| Formula | Symmetry | Case | Method | Remark | Result |
|---|---|---|---|---|---|
| reaction Ir(EtCp)(cod)* + H* → Ir(cod)* + EtCpH* on Ir(211) | - | EtCpH: 1-ethylcyclopentadiene, cod: 1,5-cyclooctadiene | harmonic transition-state theory on RPBE//rev-vdW-DF2 | the saddle is only one stage's, and another may be higher; the barrier may be far too high, as the path may not begin at the reactant's lowest pose; DFT didn't follow the whole path | log10 of the backward rate constant in site⁻¹ s⁻¹ at 300 °C and unit coverages -20.0 |
| dissociation of adsorbed H2O2 into adsorbed OOH and H on CO-precovered Mo(110) (12.5 CO per nm²) | - | surface cell area 1.12 nm² | RPBE//rev-vdW-DF2 | the barrier may be far too high, as the path may not begin at the reactant's lowest pose; only an estimate, as no saddle converged; a reactant or product has no intact minimum; the reactant is unbound in this method, so this means little | barrier height from the adsorbed reactant to the transition state 0.64 eV |
| SiO2/Si0.5Ge0.5(001) stack with the Si0.5Ge0.5 coherently strained to silicon | - | Si atom (bonded to 3 O at 1.64 to 1.65 Å and 1 Si at 2.63 Å; 1.3 Å from the defect's centre; 3.1 Å into the amorphous SiO2 from the interface) at an O vacancy (charge 0; 3.0 Å into the amorphous SiO2 from the interface) in a stack | PBEsol ΔSCF on HSE06 geometries | atoms' shifts narrowly missed their lab check; one small model of the interface; the alloy is an ordered stand-in; a final state kept from drawing electrons into an empty level; the frozen core made Si's shifts 12% too large in test molecules; includes this model's interface dipole | ΔBE(Si 2p) vs. the interior average of defect-free Si0.5Ge0.5 3.42 eV; Si 2p ΔBE (initial-state part, ref. mean BE inside Si0.5Ge0.5 without the defect) 1.74 eV; contribution of final-state effects to the silicon 2p XPS peak shift from the mean position inside the Si0.5Ge0.5 without the defect 1.68 eV |
| carborundum | #186 | substitutional Cr on the Si site at the Si-core vacancy-type Frank partial, 4H polytype, b = 1/4[0001], line direction ⟨11-20⟩, fault plane (0001), lowest-energy core found, one defect every 12.3 Å along the line | r²SCAN | - | d_min(Cr–X) in bulk, X = any neighboring atom, charge state 0 1.95 angstrom; net charge on the chromium atom from Löwdin population analysis, for the bulk defect with total charge 0 1.12 e; local magnetic moment of Cr in the bulk host, charge state 0 (Hirshfeld partitioning) 1.94 μ_B; relaxation volume in the bulk, charge state 0 3.0 Å^3 |
| amorphous In-Ga-Zn oxide (In:Ga:Zn = 4:1:1) | - | In atom (bonded to 6 O at 2.07 to 2.49 Å), defect-free, quenched sample 7 | LAK on r²SCAN geometries | such values missed their lab check, which had only other elements; a learned potential made the glass | ¹¹⁵In nuclear quadrupole coupling constant (C_Q) 214 MHz |
| GaAl7N8 | #8 | Ir_Ga, chemically ordered alloy | DD-RSH-CAM | - | d_NN(Ir–N) at q = -1 2.12 angstrom; off-center displacement of Ir (charge state -1) 0.10 angstrom; d_NN(Ir–N) at q = -2 2.03 angstrom; off-center displacement of Ir (charge state -2) 0.44 angstrom; d_NN(Ir–N) at q = -3 2.02 angstrom; off-center displacement of Ir (charge state -3) 0.54 angstrom |
| hydroxylated (-111) surface of monoclinic HfO2 with 2.3 terminal OH/nm² and 2.3 bridging OH/nm² | - | band of the bend of OH bonded to two Hf (the lower in wavenumber of 2 such; 2 modes per cell) at the reacting site before the step O-H* + MoF6 → O-MoF5* + HF, cell area 1.3 nm² | GGA-PBEsol | not checked against measurements; other bonds also changed, which the equation doesn't show; rough, from few k-points | integrated IR absorption intensity per cell, summed over both in-plane polarisations 270 km/mol |
| amorphous In-Ga-Zn oxide (In:Ga:Zn = 2:1:2) | - | hydroxyl's H at interstitial H (charge -1; with two electrons trapped on metals) | HSE06 on r²SCAN geometries | such values missed their lab check, which had only other elements; a learned potential made the glass; most sites may ionize in a larger cell; some sites aren't minima in HSE06; most sites include a lasting rearrangement of the glass; most sites are probably less stable than at charge +1 | mean abs(C_Q) for ²H over 30 sites 0.235 MHz; min. absolute ²H QCC (C_Q, 30 sites) 0.141 MHz; unsigned quadrupolar coupling C_Q of the ²H nucleus, greatest value among 30 sites 0.312 MHz; 1σ scatter of absolute ²H C_Q values over 30 sites 0.049 MHz; mean absolute value of C_Q(H-2) over the 3 sites where its O neighbour is bonded to 2 In 0.263 MHz; magnitude of the ²H NQCC C_Q, 3-site average for O–H groups bound through O to 2 In and 1 Ga 0.199 MHz |
| TiN | Fm-3m | ordered alloy with Al on 1 of 8 Ti sites, neutral Ti7AlN8 cell of symmetry Fm-3m | RPBE | - | average lattice parameter a referred to the host unit cell 4.255 angstrom |
| the reaction H2O* → OH* + H* on Si-terminated NiSi2(111) precovered with 15.6 Si per nm² | - | 1.15 nm² cell | rev-vdW-DF2 | the surface itself rearranges | length of the breaking O-H bond in the transition state 1.24 angstrom; modulus of the imaginary harmonic frequency of the transition structure on a rigid slab 1128 cm⁻¹; net Bader charge of the adsorbate at the transition state -0.43 e; ZPE difference between transition state and initial state -0.12 eV |
| gas-phase dissociation Hf(OMe)4(PMe3) → Hf(OMe)3(PMe3) + OCH3 | - | - | r²SCAN-D4//ωB97X-D3(BJ) | not checked against measurements | bond dissociation energy at 0 K 4.77 eV |
| single adatom of Ir on a one-layer-thick MoSe2 sheet | - | - | GGA-PBEsol | the same calculation in r2SCAN+rVV10 missed its lab check on metal adatoms | adsorption energy relative to the free atom (negative = bound) -3.756 eV |
| Si0.5Ge0.5(100), with OH on each dimer's Si and H on its Ge, on alternate sides of the row | - | etch step (*GeH)(*Si)2Si(OH) + H2O(g) + H2O(g) → (*Si)2Si(OH)2 + *GeH2 + H2O(g) (H2O breaking the Si-Ge dimer bond, with a second H2O as the proton's relay), at the Si that starts bonded to O at 1.66, Si at 2.35, Si at 2.36 and Ge at 2.47 Å, whose 2.47 Å bond breaks, 1.22 nm² cell | r²SCAN+rVV10 | not checked against measurements; one random arrangement of the alloy | coadsorption energy E_coads of both reactant molecules (negative = bound) -1.35 eV; net energy change from isolated reactants to isolated products -1.08 eV; relative energy of the adsorbed product state (separated reactants = 0) -1.45 eV; desorption energy of the gas-phase product 0.36 eV |
| adsorbate-free Ni (111) facet | - | surface Ni atom (bonded to H and 9 Ni, and to C of the adsorbate; level with the adsorbate-free surface's top heavy atom; one of 2 alike) beside the adsorbed product of the step ZnEt2 → ZnEt* + Et*, adsorbed at an areal density of 1.20/nm² | r²SCAN on r²SCAN+rVV10 geometries | the product may have lower forms | initial-state Bader charge of Ni (no core hole) 0.10 e; Bader charge on Ni in the core-hole state, including the charge of the hole 0.24 e; Ni atomic spin moment (ground state) 0.69 μ_B; m_spin at the Ni site (core hole present) -0.04 μ_B |
| amorphous indium gallium oxide with an atomic In:Ga ratio of 1:2 | - | Ga atom (with a share of the trapped electrons; neighbours O at 1.88, 1.92 and 1.93 Å; nearest metal Ga at 2.53 Å; 2.83 Å from the defect) at interstitial H (charge -1; as a hydroxyl; nearest metals Ga at 2.5 Å, Ga at 2.6 Å, In at 2.6 Å, Ga at 2.8 Å and In at 2.8 Å) | HSE06 ΔSCF on r²SCAN geometries | not checked against measurements; a learned potential made the glass; metals trap two of the electrons, and in HSE06 such forms are almost never as stable as charge +1; includes a lasting rearrangement of the glass; without the cell's charged background, about 0.2 eV higher per unit of positive charge | ΔE_B(Ga 2p) with respect to the pristine-film Ga average -0.24 eV |
| amorphous In-Ga-Zn-O (In:Ga:Zn = 1:1:4) | - | O atom (bonded to 1 In, 1 Ga and 2 Zn; 3.24 Å from the defect) at an O vacancy holding one H (charge +1; as H on metal; the missing O was bonded to 1 Ga and 2 Zn; nearest metals Ga at 1.8 Å, Zn at 2.1 Å, Zn at 2.8 Å, Zn at 3.2 Å and Zn at 3.3 Å) | r²SCAN | not checked against measurements; a learned potential made the glass; without the cell's charged background, about 0.2 eV higher per unit of positive charge; with the core hole its sign may differ | initial-state contribution to the O 1s binding energy shift from the average over O atoms in the defect-free film 0.38 eV; ΔE_B(O 1s, initial state) with respect to the same site in the defect-free cell 0.09 eV |
| cobalt metal | #194 | freestanding 1.19-nm-diameter nanowire oriented along the [10-10] direction, 46-atom repeat unit, axial transport at 300 K, atomic-sphere projection | GGA-PBEsol | a lower magnetic state may have been missed | proportion of the total ballistic conductance G_bal on atoms with reduced coordination 62.0 % |
| zinc-blende InP | F-43m | O on P's site next to O on P's site, charge 0, atom: In with 2 O at 2.69 to 2.70 Å and 2 P at 2.74 Å, 2.7 Å from the defect | r²SCAN ΔSCF | such values missed their lab check, which had only other elements; one k-point can split like atoms by about 0.3 eV | change in indium 3d binding energy from its perfect-crystal value -0.34 eV; initial-state component of the indium 3d XPS chemical shift, referenced to the defect-free host -0.34 eV; final-state contribution to the In 3d core-level shift relative to the perfect crystal 0.00 eV |
| (010) 180° DW in polar Pca21-phase Zr0.875Ti0.125O2 | - | inverted tetragonal order, polar layers lined up across the wall, wall region of Pbca type, single disorder realization, 168 sites | PBEsol on r²SCAN+rVV10 geometries | not checked against measurements | domain wall energy 1 mJ/m²; mean energy barrier for flat domain-wall motion by one step, with O passing through the cation plane 170 mJ/m² |
| Ge(001)–HfO2 interface | - | Ge dangling bond (backed by three Ge) with added F (charge 0; 0.1 Å into the amorphous HfO2 from the interface; nearest its centre are F at 0.9 Å, Ge at 0.9 Å and Ge at 2.6 Å) in a stack | PBEsol on HSE06 geometries | atoms' shifts narrowly missed their lab check; one small model of the interface; includes a wider rearrangement of the stack; atoms move off their sites | defect-induced O 1s BE shift without final-state effects (one atom 3.9 Å from the defect center, lower signed value of the 2 site types there) 0.12 eV; initial-state ΔBE(O 1s) due to the defect (single atom, higher ΔBE of 2 site types 3.9 Å from defect center) 0.22 eV; defect-induced initial-state Ge 2p CLS of a single atom at 4.0 Å from the centre of the defect -0.17 eV; defect-induced initial-state Hf 4f CLS of a single atom at 4.1 Å from the centre of the defect 0.27 eV; defect-induced initial-state O 1s CLS of a single atom at 4.2 Å from the centre of the defect 0.08 eV; defect-induced initial-state Ge 2p CLS of a single atom at 4.2 Å from the centre of the defect -0.65 eV |
| IrAl | Pm-3m | He migration by the interstitial mechanism | r²SCAN+rVV10 + harmonic transition-state theory on rescaled r²SCAN geometries and vibrations | not checked against measurements; the real crystal is probably full of vacancies, unlike this ideal one; most of the impurity would be trapped at vacancies, so a measured diffusivity would be lower | log10 of the diffusion coefficient in m²/s at 100 °C -18.4; log10 of the diffusion coefficient in m²/s at 400 °C -12.9; log10 of the diffusion coefficient in m²/s at 800 °C -10.3; Arrhenius activation energy E_a of diffusion at 400 °C 0.91 eV; log₁₀[D₀/(m² s⁻¹)] at 400 °C -6.0 |
| O-vacancy defect near the interface between Al2O3 and Si(001) | - | 2.8 Å into the amorphous Al2O3 from interface 1, the upper (001) face of Si against Al2O3, total charge +1, reaction: H in the O vacancy → the vacancy + H on a nearby anion | r²SCAN | one path at one site in one model; only H's modes are counted; not checked against measurements | zero-point energy contribution to the forward reaction barrier for hydrogen (¹H) -0.067 eV; ZPE(TS) − ZPE(initial state), D isotope -0.047 eV; ZPE(transition state) − ZPE(final state) for hydrogen -0.148 eV; zero-point energy correction to the reverse barrier for deuterium -0.105 eV; zero-point energy contribution to ΔE of reaction, with hydrogen 0.081 eV; zero-point vibrational energy (ZPVE) correction to the energy of reaction, deuterium case 0.057 eV |
| amorphous In-Ga-Zn-O (In:Ga:Zn = 2:1:3) | - | Zn atom (bonded to 5 O; 3.49 Å from the defect) at interstitial H (charge +1; as a hydroxyl; nearest metals In at 2.5 Å, Zn at 2.6 Å, In at 2.6 Å, Zn at 2.7 Å and Zn at 2.8 Å) | r²SCAN | such values missed their lab check; a learned potential made the glass | ⁶⁷Zn quadrupole coupling constant (C_Q) 13.3 MHz; asymmetry parameter η of the electric field gradient tensor 0.56 |
| α-cristobalite SiO2(101) with 4.9 × 10¹⁴ OCH3 cm⁻² | - | etch step (*O)3Si(OCH3) + HF(g) + H2O(g) → (*O)2SiF(OCH3) + *OH + H2O(g) (HF breaking the Si-O back bond, with H2O as the proton's relay), 1.63 nm² surface cell | transition-state theory on RPBE//r²SCAN+rVV10 | r2SCAN+rVV10 missed its lab check on barriers; the products lie above the transition state | log10 of the rate constant in s⁻¹ for reaction from the adsorbed state at 25 °C -17.4; log10 of the rate constant in s⁻¹ for reaction from the adsorbed state at 250 °C -5.1; log10 of the rate constant in s⁻¹ for reaction from the adsorbed state at 600 °C 1.4 |
| amorphous indium gallium oxide with an atomic In:Ga ratio of 3:1 | - | Ga atom (with a share of the trapped electrons; neighbours O at 1.90, 1.91 and 1.98 Å; nearest metal Ga at 2.70 Å; 3.89 Å from the defect) at interstitial H (charge -1; as a hydroxyl; nearest metals In at 2.6 Å, In at 2.6 Å, In at 2.7 Å, In at 2.7 Å and In at 3.1 Å) | LAK on r²SCAN geometries | such values missed their lab check; a learned potential made the glass; metals trap two of the electrons, and in HSE06 such forms are almost never as stable as charge +1; includes a lasting rearrangement of the glass | ⁷¹Ga quadrupolar coupling constant C_Q -22.5 MHz; asymmetry parameter η of the electric field gradient tensor 0.33 |
| adsorbed SiHI2 on Si-terminated TaSi2(10-12) carrying 7.9 pre-adsorbed Br per nm² | - | surface cell area 1.53 nm² | optB88-vdW//rev-vdW-DF2 | the same calculation in rev-vdW-DF2 missed its lab check on clean surfaces; the surface itself rearranges; the layer has a lower arrangement that the search missed; may include a further rebuilding of the surface | formation energy referenced to gas-phase HI, SiH4 and H2 -1.11 eV |
| Cl-terminated Ge(111) (one Cl per surface Ge atom) | - | etch step (*Ge)3GeCl + NH3(g) → (*Ge)3Ge(NH2) + HCl(g) (NH3 replacing Cl), 1.25 nm² surface cell | transition-state theory on rev-vdW-DF2//r²SCAN+rVV10 | r2SCAN+rVV10 missed its lab check on barriers; other bonds change too; this method's largest rise lies between other states | log10 of the rate constant in s⁻¹ for reaction from the adsorbed state at 25 °C 0.5 |
| parallel bilayer of Sb2Te3 midway between AbCaB CaBcA and AbCaB AbCaB stacking | - | stacking listed bottom to top, anions in uppercase | HSE06-D3(BJ) on r²SCAN+rVV10 geometries | not checked against measurements; sensitive to the layer spacing, which this method didn't relax | energy relative to AbCaB CaBcA stacking 84.44 meV per unit cell |
| cristobalite-like germanium(IV) selenide | #122 | Pd_i | DD-RSH-CAM | a lower state may be missing; this method missed its lab check on levels | ZPL for capture of a valence-band hole (initial charge state 0) 1.54 eV; structural relaxation energy after a defect of charge 0 captures a hole 1.31 eV; average phonon energy for hole capture in charge state 0 9 meV; lower limit on the Huang–Rhys factor for hole capture by a center of charge 0 145.0; crossing-point barrier for nonradiative multiphonon hole capture by the center in charge state 0 0.01 eV |
| gas-phase ion-pair formation e⁻ + BCl2(iPr-amd) → BCl2⁻ + iPr-amd⁺ (rearranged) + e⁻ | - | iPr-amd: N,N'-diisopropylacetamidinato | ωB97M-V//ωB97X-D3(BJ) | not checked against measurements | 0 K thermochemical limit for the reaction 9.58 eV |
| substitutional Ni on the Cu site at the coincidence-site interface of Al-terminated θ-CuAl2(001) and Ta-terminated WC-structured TaN(0001) | - | one solute atom per 1.08 nm², with TaN strained 0.1% and -3.7% to fit a 3:15 surface-cell match at 15° rotation | r²SCAN | this method missed its lab check; an idealized interface, with no sites tried inside the TaN; the host has moments that may be an artifact; the conductor would break within itself first; the fracture surfaces are metastable | solute-induced change in the work of separation per solute atom in the Rice-Wang model, solute on the CuAl2 side after fracture (negative = embrittling) 0.14 eV; change in work of separation per unit area, solute on the CuAl2 fracture surface 0.02 J/m^2 |
| gaseous ZnMe(SH) | - | name: methyl(sulfanyl)zinc | binary-encounter-Bethe (BEB) theory on G0W0 levels//ωB97X-D3(BJ) | not checked against measurements | total electron-impact ionization cross section Q_ion(10 eV) 0.0790 Å²; total electron-impact ionization cross section Q_ion(12 eV) 0.721 Å²; total electron-impact ionization cross section Q_ion(15 eV) 2.07 Å²; total electron-impact ionization cross section Q_ion(20 eV) 4.42 Å²; total electron-impact ionization cross section Q_ion(30 eV) 7.64 Å²; total electron-impact ionization cross section Q_ion(50 eV) 10.1 Å² |